Computed values

At the DSH level, Cs₂InH₅ [P4/mmm] (+1% axial strain in the [110] direction) shows a calculated smallest direct gap of 4.149 eV.
According to MN12-SX, Hf₄Ni₄TlInSb₂ [I4̄] (at the lattice parameters of Hf₄Pt₄TlInSb₂) has a calculated smallest direct gap of 0.420 eV.
According to MS1, AsSbSTe₂ [Cm] (at the lattice parameters of InSbSTe₂) (remark: doubtful: it relaxed to a cell whose proportions differ from the given one's by over 8%) has a calculated smallest direct gap of 0.298 eV.
At the B3LYP level, CuBC₄N₄ [P4̄3m] ((110) biaxial strain, ε = -1%) (remark: doubtful: the step to a band edge, which was taken from another method's bands, may not hold here) shows a calculated smallest direct gap of 5.300 eV.